Calculated properties

| Crystal | Case | Theory | Remark | Mean bond length of nitrogen with 3 cation neighbours on the face of lower vacuum level E$_{vac}$ [Å] | Average Bader charge of 3-fold cation-coordinated nitrogen at the lower-vacuum-level surface [e] | Mean bond length of nitrogen with 4 cation neighbours on the face of lower vacuum level E$_{vac}$ [Å] | Average Bader charge of 4-fold cation-coordinated nitrogen at the lower-vacuum-level surface [e] | Mean bond length of oxygen with 2 cation neighbours on the face of lower vacuum level E$_{vac}$ [Å] | Average Bader charge of 2-fold cation-coordinated oxygen at the lower-vacuum-level surface [e] |
|---|---|---|---|---|---|---|---|---|---|
| free-standing (001)-cut membrane of rutile-structured TiO$_2$ (P42/mnm) comprising 10 cationic layers | 2×2 cell, 2 × (3 O replaced by 2 N) on each face per 84 Å² cell | r2SCAN+rVV10 | not checked against measurements | 1.94 | -1.43 | 2.00 | -1.43 | 1.85 | -1.11 |